compound  symmetry  system  method  calculated minimum direct band gap [eV]  experimental value
Sn2Ge3SiN8  C2/m  -0.8% uniaxial strain along [100]  PBEsol  0.911  -
LiZnF3  Cmcm  under 16 GPa  PBE0@PBE  8.523  -
marcasite FeS2  -  uniaxial strain ε = -0.8% along [001]  PBE  1.142  -
InPO3  R3m  -1.5% uniaxial strain along [11-20]  HSE06@PBE  2.241  -
Sn2GeSi5  P-42m  -  HSE06  0.891  -
HfSn3O8  C222  on the lattice of HfTi3O8  HSE06  5.539  -
zinc-blende ZnS  F-43m  at 3 GPa  GW (G₀W₀@PBEsol)  3.268  ZnS (cubic, F-43m) at ambient pressure: band gap 3.8 eV (single crystal)
ilmenite-type CaSnO3  -  uniaxial strain ε = +0.5% along [0001]  MS2  3.677  -
zinc-blende GaN  -  +1.2% equibiaxial strain in (001)  PBEsol  1.583  unstrained GaN (zincblende, F-43m): band gap 3.23 eV (direct, modulated photoreflectance)
rock-salt AgCl  Fm-3m  -1% biaxial strain in the (111) plane  GW (G₀W₀@PBE)  4.492  unstrained AgCl (Fm-3m): smallest direct gap 5.15 eV
SnZnS2  -  freestanding sheet, same cell size and shape as SnZnSe2  PBE0@PBE  2.845  -
ordered In0.5Al0.5Sb  R3m  [0001] axis strained by -3%, remaining dimensions unchanged  PBEsol  0.391  -